Calculated properties

## Sn3SSe5 in Cm, isolated sheet, 4-layer stack
HSE06 hybrid DFT results
remark: doubtful
VBM depth below vacuum: 6.4 eV

## Sn3MgO4 in Pmm2, isolated sheet, 1L nanosheet
revTPSS results
remark: doubtful
VBM depth below vacuum: 5.5 eV

## LiSbTe2 in P-3m1, (11-20) surface, film thickness 8.5 Å
HSE06@PBE results
VBM depth below vacuum: 4.9 eV

## GaInPAs in P3m1, (11-20) surface, film thickness 4.1 Å
PBE+D4 results
VBM depth below vacuum: 5.5 eV

## Sc2AlN3 in P-3m1, (10-10) surface, 10.7 Å film
DFT (PBE) results
VBM depth below vacuum: 3.9 eV

## cadmium pyrovanadate in C2/m, (110) surface, film thickness 16.6 Å
r2SCAN meta-GGA results
VBM depth below vacuum: 7.4 eV

## ordered Sn0.5Ge0.5O2 in P21/c, (010) surface, film thickness 9.3 Å
DFT (PBEsol) results
VBM depth below vacuum: 8.1 eV

## silicon(IV) oxide in I-4, (110) surface, film thickness 18.8 Å
PBE0@PBE results
VBM depth below vacuum: 9.9 eV
experimental value: SiO2 (amorphous): ionisation energy 9.4 eV

## ordered GeSe0.5Te0.5 in Cm, (010) surface, film thickness 10.1 Å
DFT-LDA results
VBM depth below vacuum: 5.1 eV

## ordered Hf0.75Zr0.25Se2 in P2/m, isolated sheet, 2-layer stack
HSE06@PBE results
VBM depth below vacuum: 5.9 eV

## CdTaVO6 in Cm, (010) surface, 7.4 Å film
DFT (PBE) results
VBM depth below vacuum: 6.8 eV

## wurtzite-derived magnesium germanium nitride, (010) surface, film thickness 10.0 Å
DFT (PBE) results
VBM depth below vacuum: 5.5 eV

## rhombohedral Bi2Se3 in R-3m, sheet, 1 layer
DFT-LDA results
VBM depth below vacuum: 6.3 eV

## KLaHf2O6 in Imm2, (100) surface, 8.8 Å film
DFT (PBE) results
remark: doubtful: the cells may differ in a second way, such as a distortion that only some of them made, so their differences needn't come from the stated change
VBM depth below vacuum: 6.1 eV

## SnPbSe2 in R-3m, (11-20) surface, film thickness 8.7 Å
DFT-LDA results
VBM depth below vacuum: 4.8 eV

## ZrSe3 in P21/m, sheet, 2 layers
r2SCAN+rVV10 results
VBM depth below vacuum: 5.6 eV

## rutile SnO2 in P42/mnm, (110) surface, 10.1 Å film
r2SCAN meta-GGA results
VBM depth below vacuum: 7.6 eV
experimental value: SnO2 (P42/mnm): ionisation energy 7.9 eV

## distrontium silicide in Pnma, (010) surface, film thickness 5.1 Å
RPBE results
VBM depth below vacuum: 0.2 eV

## wurtzite cadmium monoxide in P63mc, (11-20) surface, film thickness 7.3 Å
BLYP results
VBM depth below vacuum: 5.7 eV

## InGa3AlP5 in R3m, (11-20) surface, 3.9 Å film
HSE06 hybrid DFT results
VBM depth below vacuum: 6.1 eV

## ordered Ga0.75Al0.25Sb in Cm, (010) surface, film thickness 10.8 Å
DFT (PBEsol) results
VBM depth below vacuum: 4.6 eV

## CuAlTe2 in I-42d, (110) surface, 6.4 Å film
DFT (PBE) results
VBM depth below vacuum: 4.9 eV

## ilmenite NaBiO3 in R-3, (11-20) surface, 8.4 Å film
DFT (PBEsol) results
VBM depth below vacuum: 6.9 eV

## AlY3N4 in R-3m, (11-20) surface, film thickness 6.7 Å
r2SCAN meta-GGA results
VBM depth below vacuum: 3.1 eV